DFT results

Task: estimate the r2SCAN+rVV10 result for VP4 [#15].
Answer: magnetization M 0.00 μB per atom

Q: What does r2SCAN+rVV10 give for Cs2VTe3 [#12]?
A: The magnetization M is 0.00 μB per atom.

Q: What does HSEsol give for CsCdIn3P4 [#8]?
A: The magnetization M is 0.00 μB per atom.

Task: estimate the DFT-PBE result for Rb2Li2SiS4 [#21].
Answer: magnetization M 0.00 μB per atom